1. Ti4Zr in I4/m: DFT (r2SCAN) cell volume per atom 18.5 Å³/atom
2. WBa2O5 in Pnma, Mo_W defect, substituted fraction x = 1/4: hybrid DFT (HSE06) (remark: doubtful: it includes the strain energy of another functional's geometry) substitution energy E_sub 0.91 eV